Computed values

aqueous [Hf(HPO4)(H2PO4)(OH)3(H2O)]²⁻ (octahedral, singlet, ligand bound by 2 phosphoryl O, protonated at phosphoryl O ×3; ligand, in any protonation state: phosphate) was studied in B3LYP-D4/C-PCM with 12 explicit outer waters, where its mean Hf–O_phosphoryl distance equals 2.141 Å, its average Hf–OH bond length equals 2.047 Å, its average Hf–OH₂ bond length equals 2.331 Å, its number of H-bonds donated to outer-shell waters equals 3 and its number of H-bonds accepted by the solute from the outer waters equals 11.